Simulation summary

compound & space group & method & magnetic moment [μ_B/atom] \\
\hline
lithium magnesium germanate (Li2MgGeO4) & Pmn21 & HSE06 hybrid DFT & 0.0 \\
RuV2Ti2 & I4/mmm & r2SCAN meta-GGA & 0.0 \\
magnesium metaniobate (MgNb2O6) & P42/mnm & r2SCAN meta-GGA & 0.0 \\
Tl2CdSnS4 & I-42m & r2SCAN+rVV10 & 0.0 \\